Simulation summary

crystal & symmetry & case & method & result \\
\hline
ZnInGaSnN$_{4}$ & Pm, no. 6 & - & HISS+SOC & atomic volume 13.1 Å^3/atom \\
AlBN$_{2}$ & Pmc2$_{1}$, no. 26 & - & r2SCAN meta-GGA & atomic volume 8.0 Å^3/atom \\
Ba$_{2}$GeO$_{4}$ & I4/mmm, no. 139 & uniaxially strained by -1% along [001] & HSE06 hybrid DFT & theoretical band gap 4.25 eV \\
intermetallic TiNbWAl & P4mm, no. 99 & pressure: 7.5 GPa & HISS+SOC & theoretical band gap 0.00 eV \\